Simulation summary

Compound, Symmetry, Method, Remark, Frequency of the most intense Raman mode in the 120–400 cm⁻¹ range [cm^-1]
titanium tin oxide (Ti3SnO8), "P2, no. 3", r2SCAN meta-GGA, with a line 93% as strong at 188 cm⁻¹, 202